Calculated properties

- Suzuki-type Li6MgBr8: derived from VASP (r2SCAN) and from the RPA on formation and cohesion (on r2SCAN's orbitals) ΔEf(RPA) − ΔEf(DFT) -0.041 eV atom⁻¹
- Zr2Mo2C3 in #12: derived from our DFT code (r2SCAN) and from the RPA on formation and cohesion (on r2SCAN's orbitals) ΔEf(RPA) − ΔEf(DFT) -0.006 eV atom⁻¹